Q: What does HSE06 + spin-orbit coupling give for holes in CaHfO3 in R-3?
A: The largest ratio of power factor to scattering time at 300 K is 26 ×10¹⁰ W/(m K² s), the largest ratio of power factor to scattering time at 600 K is 27 ×10¹⁰ W/(m K² s) and the largest ratio of power factor to scattering time at 900 K is 25 ×10¹⁰ W/(m K² s).

Q: What does HSE06 + spin-orbit coupling give for positive charge carriers (holes) in Ba$_{2}$ZnO$_{3}$ in C2/c, no. 15?
A: The largest ratio of power factor to scattering time at 300 K is 14 ×10¹⁰ W/(m K² s), the largest ratio of power factor to scattering time at 600 K is 20 ×10¹⁰ W/(m K² s) and the largest ratio of power factor to scattering time at 900 K is 21 ×10¹⁰ W/(m K² s).

Q: What does HSE06 + spin-orbit coupling give for positive charge carriers (holes) in VO$_{2}$F in Pnma, no. 62?
A: The largest ratio of power factor to scattering time at 300 K is 19 ×10¹⁰ W/(m K² s), the largest ratio of power factor to scattering time at 600 K is 36 ×10¹⁰ W/(m K² s) and the largest ratio of power factor to scattering time at 900 K is 47 ×10¹⁰ W/(m K² s).

Task: estimate the r2SCAN + spin-orbit coupling result for conduction electrons in KBrF$_{6}$ in R-3m, no. 166 (remark: The electrons are so heavy that they may hop rather than move in bands, which the calculation assumes).
Answer: largest ratio of power factor to scattering time at 300 K 16 ×10¹⁰ W/(m K² s), largest ratio of power factor to scattering time at 600 K 18 ×10¹⁰ W/(m K² s) and largest ratio of power factor to scattering time at 900 K 16 ×10¹⁰ W/(m K² s)